Q: What does PBEsol molecular dynamics give for one impact of a neutral 25 eV Ar atom on β-Si$_3$N$_4$(0001) carrying 6.0 Si–H/nm² and 6.0 NH/nm² (normal-incidence trajectory, lateral offset 0.10 Å from H (0.6 Å above top) and 0.53 Å from N (0.2 Å below top), T = 0 K) (remark: not checked against measurements; one trajectory, not a mean)?
A: The max. Ar depth relative to the highest host atom (positive below, negative above) is 0.12 angstrom and the largest energy transferred to a single slab atom is 5.50 eV.